Calculated properties

rhombohedral ZrCl in R-3m, #166, r2SCAN-relaxed structure / LAK (remark: without dispersion, so weakly bound layers or chains may lie too far apart; the lattice has imaginary phonons at 295 K in one or more functionals) / specific Sharvin conductance, (0001) plane 0.00721 ×10¹⁵ S/m² / specific Sharvin conductance, (10-10) plane 0.0738 ×10¹⁵ S/m² / specific Sharvin conductance, (11-20) plane 0.0739 ×10¹⁵ S/m² / specific Sharvin conductance, (10-11) plane 0.0734 ×10¹⁵ S/m²